Calculated properties

Within r2SCAN, Li₅RhZn₂ in No. 55 is found to have a crystal density of 3.80 g/cm^3, an energy relative to the most stable decomposition products of 31 meV/atom, an E_coh per atom of 2.22 eV/atom and a density of states at the Fermi energy of 0.29 per eV per atom.
Within r2SCAN, Ag₈Zn₃NiSc₄F₂₈ in No. 2 is found to have a crystal density of 5.01 g/cm^3, an energy relative to the most stable decomposition products of 11 meV/atom and an E_coh per atom of 4.30 eV/atom.